crystal, theory, remark, total magnetic moment (spin only) in charge state -1 [Bohr magnetons], nearest-neighbour N–W distance in charge state -1 [Å], "Bader partial charge on the N atom, cell charge -1 [e]"
N_S defect in freestanding single-layer 2H-WS₂ at +2% biaxial strain, HSE06, "such sites, shapes and spins missed their lab check", 0.0, 2.02, -1.31